First-principles data

At the optB88-vdW//rev-vdW-DF2 level, SiH2I_ad → SiHI_ad + H_ad on TiSi2(021) (C49 phase, Si termination, axes b > c > a) (remark: the same calculation in rev-vdW-DF2 missed its lab check) shows an activation energy (Ea) relative to the adsorbed reactant state of 0.43 eV.

At the RPBE//rev-vdW-DF2 level, the reaction C2H5* → CH3CH* + H* on Al/Rh-terminated RhAl(110) shows an activation energy (Ea) relative to the adsorbed reactant state of 0.69 eV.

At the optB88-vdW//rev-vdW-DF2 level, Ir(CH2CHCH2)(CO)3* → Ir(CO)3* + CH2CHCH2* on Ir(211) (remark: the same calculation in rev-vdW-DF2 missed its lab check; it probably has a faster way to split) shows an activation energy (Ea) relative to the adsorbed reactant state of 0.23 eV and an ETS − E(gas-phase reactant) of -3.61 eV.

According to optB88-vdW//rev-vdW-DF2, the reaction CH3O* → HCHO* + H* on Ni-terminated δ-Ni2Si(100) (axes b < a < c) (remark: the same calculation in rev-vdW-DF2 missed its lab check) has an activation energy (Ea) relative to the adsorbed reactant state of 1.06 eV.

According to r²SCAN+rVV10//rev-vdW-DF2, N2H4* dissociation to NH2NH* + H* at the (10-11) surface of ruthenium (remark: the same calculation in rev-vdW-DF2 missed its lab check) has an activation energy (Ea) relative to the adsorbed reactant state of 0.77 eV and an ETS − E(gas-phase reactant) of -1.23 eV.

At the optB88-vdW//rev-vdW-DF2 level, the dissociation of adsorbed CH3NH into adsorbed CH2NH and H on the Si/Ti-terminated Ti5Si3(0001) surface (remark: the same calculation in rev-vdW-DF2 missed its lab check; the program warned about an electronic state) shows an activation energy (Ea) relative to the adsorbed reactant state of 0.86 eV.

At the rev-vdW-DF2 level, the reaction Al(acac)(CH3)2* → Al(CH3)2* + acac* on Rh(111) (acac: acetylacetonate) (remark: this method missed its lab check; a bond is so stretched that an adsorbate may be little more than its pieces) shows an activation energy (Ea) relative to the adsorbed reactant state of 1.10 eV.

At the RPBE//rev-vdW-DF2 level, dissociation of adsorbed CO2 into CO* and O* on Si-terminated NiSi2(111) (remark: the reactant is unbound in this method, so this means little) shows an activation energy (Ea) relative to the adsorbed reactant state of 0.49 eV.